Calculated properties

Ti4O7 (space group P-1) / DFT-r2SCAN / density: 4.34 g/cm³ / energy above competing phases: -3 meV/atom / cohesive energy: 6.78 eV/atom / states at Fermi level: 0.25 per eV per atom [experiment: density 4.32 g/cm³ (room-temperature triclinic, 298 K, X-ray density), cohesive energy 6.5843 eV per atom (triclinic, 0 K)]
monoclinic Fe(SCN)2 (space group C2/m) / DFT-r2SCAN / density: 2.35 g/cm³ / energy above competing phases: 337 meV/atom / cohesive energy: 4.94 eV/atom
monoclinic BaPt2Sn2 (space group P21/m) / DFT-r2SCAN / density: 10.47 g/cm³ / energy above competing phases: -49 meV/atom / cohesive energy: 4.85 eV/atom / states at Fermi level: 0.43 per eV per atom
tetragonal HoTi2Ga4 (space group I4/mmm) / DFT-r2SCAN / density: 7.30 g/cm³ / energy above competing phases: 13 meV/atom / states at Fermi level: 0.51 per eV per atom
tetragonal ordered Mg0.5Hg0.5S (space group P-4m2) / r2SCAN+rVV10 / density: 5.01 g/cm³ / energy above competing phases: 57 meV/atom / cohesive energy: 3.09 eV/atom
Be2C (space group Fm-3m) / DFT-r2SCAN / density: 2.47 g/cm³ / energy above competing phases: -289 meV/atom / cohesive energy: 5.36 eV/atom [experiment: density 2.42 g/cm³, cohesive energy 5.12 eV per atom (cubic, atomization energy from thermochemical data at 298 K)]
orthorhombic CaNi3Zn2 (space group Cmmm) / r2SCAN+rVV10 / density: 6.69 g/cm³ / energy above competing phases: -9 meV/atom / cohesive energy: 3.63 eV/atom / states at Fermi level: 0.41 per eV per atom
orthorhombic K2ZnSe2 (space group Ibam) / r2SCAN+rVV10 / density: 3.49 g/cm³ / energy above competing phases: -46 meV/atom / cohesive energy: 3.01 eV/atom
orthorhombic Pd2In (space group Pnma) / DFT-r2SCAN / density: 10.98 g/cm³ / energy above competing phases: -10 meV/atom / cohesive energy: 4.10 eV/atom / states at Fermi level: 0.41 per eV per atom
Ta2Al4C5 (space group R-3m) / r2SCAN+rVV10 / density: 7.17 g/cm³ / energy above competing phases: 45 meV/atom / cohesive energy: 6.73 eV/atom / states at Fermi level: 0.13 per eV per atom
CuHg2AlSe4 (space group I-42m) / r2SCAN+rVV10 / density: 6.73 g/cm³ / energy above competing phases: 21 meV/atom / cohesive energy: 3.00 eV/atom
tetragonal Cr3MnGa2 (space group P4mm), no spin / DFT-r2SCAN / density: 8.06 g/cm³ / cohesive energy: 3.09 eV/atom / states at Fermi level: 0.658 per eV per atom
trigonal Fe6Ga2Al (space group P-3m1) / DFT-r2SCAN / density: 7.45 g/cm³ / energy above competing phases: 75 meV/atom / cohesive energy: 4.22 eV/atom / states at Fermi level: 0.51 per eV per atom
hexagonal LuCuGe (space group P-6m2) / DFT-r2SCAN / density: 9.62 g/cm³ / energy above competing phases: 62 meV/atom / cohesive energy: 4.68 eV/atom / states at Fermi level: 0.40 per eV per atom
orthorhombic CaHfO3 (space group Pnma) / DFT-r2SCAN / density: 6.99 g/cm³ / energy above competing phases: -38 meV/atom / cohesive energy: 7.07 eV/atom
monoclinic Na2CrF4 (space group P21/c) / r2SCAN+U / density: 3.26 g/cm³ / energy above competing phases: 68 meV/atom